Task: estimate the PET-MAD-S 1.6 (machine-learned potential) result for the (0001) surface plane of gray antimony (Sb) (7.4 Å film).
Answer: surface energy γ 0.18 J m-2

Q: What does PBEsol give for La2PtAu (Amm2)?
A: The heat of formation is -0.93 eV/atom.

Q: What does MACE-MPA-0 (machine-learned potential) give for S3Se2Ta2Te3W2 (P3m1) (remark: doubtful: it includes the strain energy of another functional's geometry)?
A: The heat of formation is -0.54 eV/atom.

Q: What does revPBE give for a P-on-Si substitution (site 3 of 3) in CSi3 (Imm2) (1 in 24)?
A: The average DOS within approximately ±0.4 eV of the Fermi level is 0.153 states/eV per atom.

Task: estimate the PBEsol result for the (001) surface of CoAl (C2/m) (7.8 Å film).
Answer: average DOS within approximately ±0.2 eV of the Fermi level 0.831 states/eV per atom, electron spin polarization in an energy window around EF -12.02 % and largest single-site spin moment (m_max) 0.466 Bohr magnetons

Task: estimate the PBEsol result for the (11-20) surface plane of MoN2Zr (P-6m2) (4.5 Å film).
Answer: average distance from each atom to its closest neighbor 2.040 angstrom, slab thickness d between the centres of the outermost atoms 3.031 angstrom and minimum interatomic distance 2.010 angstrom

Task: estimate the PET-MAD-S 1.6 (machine-learned potential) result for a neutral C monovacancy (site 1 of 4) in C2Si (P3m1) (under -1.2% of biaxial strain in the (0001) plane ({111} on the underlying cubic axes), 24-atom cell, Si-rich).
Answer: formation energy 2.22 eV

Q: What does LDA give for the (1 0 0) surface plane of As2Ga3P (I-4m2) (4.0 Å film)?
A: The valence band maximum below the vacuum level is 5.45 eV.

Task: estimate the PBEsol result for ordered PdTe0.5Se1.5 (P2_1).
Answer: minimum interatomic distance 2.546 angstrom

Task: estimate the PBEsol result for tausonite (strontium titanium oxide).
Answer: computed energy band gap 1.77 eV
Experimentally, it has a band gap of 3.2 eV (bulk).

Task: estimate the PBEsol result for the (1 0 0) surface plane of Al4As2InP3 (Imm2) (6.0 Å film).
Answer: computed energy band gap 0.20 eV

Task: estimate the RPBE result for ordered Mg0.25Zn0.75O (Pm) (remark: doubtful: it includes the strain energy of another functional's geometry).
Answer: heat of formation -1.58 eV/atom

Q: What does PBE give for the (100) surface of SrCu2Sb2 (P4/nmm) (9.2 Å film)?
A: The surface energy γ is 0.58 J m-2.

Q: What does PBEsol give for a neutral Sb vacancy in half-Heusler NiMnSb (F-43m) (24-atom cell)?
A: The average DOS within approximately ±0.4 eV of the Fermi level is 0.417 states/eV per atom, the electron spin polarization in an energy window around EF is 30.12 %, the total magnetization of the cell is 31.78 Bohr magnetons and the largest single-site spin moment (m_max) is 3.708 Bohr magnetons.

Q: What does PW91 give for Zr substituting for Ta in Ta2O5 (Cmmm) (25% Zr)?
A: The largest single-site spin moment (m_max) is 0.196 Bohr magnetons.

Q: What does LAK give for a neutral Si monovacancy (site 2 of 5) in 15R-silicon carbide (R3m) (70-atom cell)?
A: The total magnetization of the cell is 2 Bohr magnetons and the largest single-site spin moment (m_max) is 0.382 Bohr magnetons.